First-principles data

A neutral Fe-on-Cu antisite (Fe_Cu) in CuFeCl3Br (#1) (24-atom simulation cell) was studied in hybrid DFT (HSE06), where its calculated E_gap (HOMO-LUMO) equals 0.862 eV, its net magnetic moment of the simulation cell (spin only) equals 3 μB and its largest local spin magnetic moment μ_spin equals 3.957 μB.